Calculations on a Zn atom (bonded to 4 O at 1.87 to 2.10 Å) in InGaZnO₄ in a low-density amorphous state at 5.53 g/cm³ (melt-quench model no. 1, without defects) with r²SCAN (remark: such values missed their lab check; a learned potential made the glass; the sign means little, as η is near 1) yield a ⁶⁷Zn quadrupole coupling constant (C_Q) of 26.7 MHz and a η_Q of 0.93.

Calculations on a Zn atom (bonded to 4 O; 3.78 Å from the defect) at an O vacancy holding one H (charge +1; as H on metal; the missing O was bonded to 1 In and 3 Zn; nearest metals Zn at 2.0 Å, Zn at 2.0 Å, In at 2.4 Å, Zn at 2.4 Å and Zn at 3.2 Å) in amorphous oxide of In and Zn in the atomic ratio 1:3 with HSE06 on r2SCAN geometries (remark: such values missed their lab check; a learned potential made the glass) yield a ⁶⁷Zn quadrupole coupling constant (C_Q) of -13.1 MHz.